DFT results

Within MACE-MPA-0 (machine-learned potential), CaSc2Zn6 (P6/mmm) is found to have a bulk modulus B0 of 58 GPa.
Within PET-OMat-S (machine-learned potential), cubic RhFeMnGe (F-43m, No. 216) is found to have a bulk modulus B0 of 178 GPa.
monoclinic Al5InSb6 (Pm, No. 6) was studied in PET-OMAD-S (machine-learned potential), where its average volume per atom equals 29.9 Å³/atom.
Cd2Be3Te5 (I-4m2) was studied in DFT (PBEsol), where its elastic modulus C13 equals 40.59 GPa, its elastic modulus C33 equals 81.58 GPa, its elastic modulus C44 equals 30.89 GPa, its Poisson's ratio νH in the Hill approximation equals 0.292, its longitudinal acoustic velocity (polycrystalline average) equals 3.905 km s⁻¹ and its aggregate shear-wave velocity VS equals 2.115 km s⁻¹.